Formula, Case, Theory, Remark, Nuclear quadrupole coupling constant C_Q of ¹⁷O [MHz]
amorphous oxide of In and Zn in the atomic ratio 1:2, "O atom (bonded to 1 In and 3 Zn; 2.48 Å from the defect) at an O vacancy holding one H (charge -1; as H on metal; the missing O was bonded to 5 Zn; nearest metals Zn at 1.8 Å, Zn at 1.9 Å, Zn at 2.1 Å, Zn at 2.2 Å and Zn at 2.3 Å)", LAK on r²SCAN geometries, "such values missed their lab check; a learned potential made the glass; it may ionize in a larger cell; metals trap two of the electrons, and in HSE06 such forms are almost never as stable as charge +1", 3.24
amorphous In-Ga oxide (In:Ga = 2:1), "O atom (bonded to 3 In and 1 Ga at 1.89 to 2.36 Å), defect-free, quenched sample 8", LAK on r²SCAN geometries, such values missed their lab check; a learned potential made the glass, -2.38
amorphous indium gallium zinc oxide with an atomic ratio of In:Ga:Zn = 2:1:2, "O atom (bonded to 2 In and 2 Ga; 2.47 Å from the defect) at an O vacancy with one H 3.5 Å away (charge -1; as H on metal; the missing O was bonded to 2 In and 1 Zn; the metals nearest to the vacant site are In at 1.6 Å, Zn at 1.7 Å, Zn at 1.8 Å, In at 3.6 Å and Zn at 4.0 Å)", LAK on r²SCAN geometries, "such values missed their lab check; a learned potential made the glass; metals trap two of the electrons, and in HSE06 such forms are almost never as stable as charge +1", 2.87
amorphous oxide of Ga and Zn in the atomic ratio 5:1, "O atom (bonded to 3 Ga; 2.76 Å from the defect) at an O vacancy holding one H (charge -1; as H on metal; the missing O was bonded to 3 Ga and 1 Zn; nearest metals Ga at 1.6 Å, Ga at 1.7 Å, Ga at 2.3 Å, Zn at 2.6 Å and Ga at 3.4 Å)", LAK on r²SCAN geometries, such values missed their lab check; a learned potential made the glass; metals trap two of the electrons, 5.70